DFT results

crystal & symmetry & theory & result \\
\hline
LiPuO3 & Pnma & r2SCAN+U & mean Bader charge on lithium atoms 0.91 e; mean Bader charge on plutonium atoms 2.64 e; mean Bader charge on oxygen atoms -1.18 e \\
C30H22N8O2 & P-1 & r2SCAN+rVV10 & mean Bader charge on carbon atoms 0.29 e; mean Bader charge on hydrogen atoms 0.18 e; mean Bader charge on oxygen atoms -1.26 e; mean Bader charge on nitrogen atoms -1.28 e \\
Zr2Pt9Ga & P4/mmm & r²SCAN & ΔEf -0.91 eV per atom \\
Mg2Au5Al & Pbam & r²SCAN & ε′(633 nm) -23; imaginary part of the dielectric constant at a wavelength of 633 nm 17 \\
GeSb3Te6 & P2_1/m & r2SCAN+rVV10 & electric field gradient Vzz at Ge -3.95 ×10²¹ V/m²; EFG asymmetry parameter η at the Ge site 0.16; absolute value of eQV_zz/h at the germanium nucleus 18.7 MHz; max. NQR freq. (Ge) 3.11 MHz \\
Sr2Pt4AlSi3 & P-4m2 & r²SCAN & total DOS at the Fermi energy calculated with SOC 0.54 per eV per atom \\
Mg3Pd2Cu & Cmmm & r²SCAN & mean Bader charge on magnesium atoms 1.57 e; mean Bader charge on palladium atoms -1.75 e; mean Bader charge on copper atoms -1.23 e \\
Ti3Ru4Zn & R-3m & r²SCAN & reflectance at 450 nm 60 %; reflectance at 550 nm 57 %; reflectance at 633 nm 57 %; reflectance at 650 nm 56 % \\
Cs6UO6 & R-3 & r2SCAN+rVV10 & electric field gradient Vzz at O 1.49 ×10²¹ V/m²; EFG asymmetry parameter η at the O site 0.08; absolute value of eQV_zz/h at the oxygen nucleus 0.921 MHz; max. NQR freq. (O) 0.276 MHz \\
YSc2Zn2 & P4/mbm & r²SCAN & interband part of Im ε(ω) at a photon energy of 3 eV 7.3; interband part of Im ε(ω) at a photon energy of 5 eV 6.8 \\
La4ScMg & P4/mmm & r²SCAN & energy width ΔE of the hyperbolic window 0.00 eV; average interband ε₂ between 800 and 2500 nm 48 \\
Sc3RhS6 & R-3 & r²SCAN & computed minimum direct band gap 1.10 eV \\
RbBiZnO3 & P21/m & r²SCAN & cell volume per atom 18.6 A^3/atom \\
Ta3Nb2In & C2/m & r²SCAN & C_abs/V of a small sphere in water (400–700 nm) 14 μm²/μm³; C_abs/V of a small sphere in water (700–1350 nm) 4.1 μm²/μm³ \\
C7H8N2O2 & P-1 & r2SCAN+rVV10 & C 2p electron count per atom (filled states) 2.7; carbon 2p band centre (filled states only, valence band top at zero) -5.58 eV; H 1s electron count per atom (filled states) 0.7; hydrogen 1s band centre (filled states only, valence band top at zero) -6.66 eV; O 2p electron count per atom (filled states) 4.4; oxygen 2p band centre (filled states only, valence band top at zero) -4.75 eV \\
Ca3Al3NbSi2O14 & P321 & r²SCAN & ΔEf -3.27 eV per atom \\
Zn2FeV3O8 & R-3m & r²SCAN & ⟨μ_spin(Fe)⟩ including induced moments 4.67 μ_B; ⟨μ_spin(V)⟩ including induced moments 1.89 μ_B \\
bismuth copper oxysulfide (BiCuOS) & P4/nmm & r2SCAN shifted to the HSE06 gap & no(589 nm) 3.50; refractive index for 589 nm light polarised parallel to the c-axis 3.54 \\
Y8NiZn2 & C2/m & r²SCAN & maximum local spin magnetic moment μ_spin within a sphere 0.60 μ_B \\
Sc3ZrCo & C2/m & r²SCAN & absolute value of eQV_zz/h at the cobalt nucleus 12.2 MHz; max. NQR freq. (Co) 2.51 MHz \\
RaCe2CoS5 & I4/mcm & r²SCAN & ΔEf -2.01 eV per atom \\
orthorhombic perovskite yttrium scandate & - & r²SCAN & mean Bader charge on yttrium atoms 2.22 e; mean Bader charge on scandium atoms 2.08 e; mean Bader charge on oxygen atoms -1.43 e \\
bismuth niobate (BiNbO4) & C2/c & r²SCAN & energy offset between the first and second valence bands 0.46 eV \\
Rb2KAu3Sb2 & R-3m & r2SCAN+rVV10 & cell volume per atom 31.7 A^3/atom \\
In12GaBi3 & P4/mmm & r²SCAN & Ga 4p electron count per atom (filled states) 1.6; mean energy of the filled gallium 4p states measured from the Fermi level -3.56 eV; Bi 6s electron count per atom (filled states) 1.8; mean energy of the filled bismuth 6s states measured from the Fermi level -10.63 eV; Bi 6p electron count per atom (filled states) 3.0; mean energy of the filled bismuth 6p states measured from the Fermi level -2.77 eV \\
Y2CoInC & P4/mmm & r²SCAN & ΔEf -0.42 eV per atom \\
Sr2YbS3 & P-3m1 & r2SCAN+rVV10 & reflectance at 450 nm 15 %; reflectance at 550 nm 13 %; reflectance at 633 nm 13 %; reflectance at 650 nm 14 % \\
K2PaU2S6 & C2/m & r2SCAN+rVV10 shifted to the HSE06 gap & computed offset of the absorption onset above the band gap 0.02 eV; direct absorption onset at α = 10 μm⁻¹ 0.98 eV; direct absorption coefficient at 589 nm 14 per μm; limiting efficiency of a 0.5-micrometre-thick solar cell based on the direct absorption spectrum 26.5 % \\
Ba3Zr2VO9 & C2/m & r2SCAN+U & bandgap pressure coefficient αP -17.8 meV/GPa; computed band-gap deformation potential dE_g/d ln V 2.86 eV; computed volume deformation potential of the minimum direct band gap 2.69 eV; slope of ln(magnetic moment) vs. ln(volume) 0.69; modulus of hydrostatic compression 161 GPa \\
ScHf3 & Pmm2 & r²SCAN & unscreened plasma energy of the conduction electrons 3.25 eV; minimum principal-axis bare plasma energy ħω_p,min 2.64 eV; lowest plasmon frequency 7.43 eV; solar absorptance at zero transmittance 44 %; light transmittance τv of a 10 nm layer 19 %; energy width ΔE of the hyperbolic window 0.00 eV \\
Na2Sc(CO3)(PO4) & P2_1/m & r²SCAN & me* (DOS) 11 m_0; effective density of states for electrons at T = 300 K 8.7e+20 per cm³; energy separation between the two lowest conduction bands 0.00 eV; mh 38 m_0; effective hole mass for density of states calculations 25 m_0; effective density of states in the valence band at 300 K 3.1e+21 per cm³ \\
Mg2HfRh4Sn & P4/mmm & r²SCAN & ⟨V_Bader⟩(Mg) 5.1 Å3; ⟨V_Bader⟩(Hf) 12.8 Å3; ⟨V_Bader⟩(Rh) 21.3 Å3; ⟨V_Bader⟩(Sn) 16.9 Å3 \\